Computed values

- Si(100)(2×1)-H, one H atop each dimer atom, etch step (*Ge)2(*SiH)SiH + H2O2(g) → (*Ge)(*SiH)SiH(OH) + *Ge(OH) (H2O2 breaking the Si-Ge back bond; Ge in place of two of the site's Si neighbours), 1.18 nm² cell: r2SCAN+rVV10 zero-point correction to the adsorption energy before reaction 0.04 eV, zero-point correction to the reaction energy (from the separated reactants to the product) 0.06 eV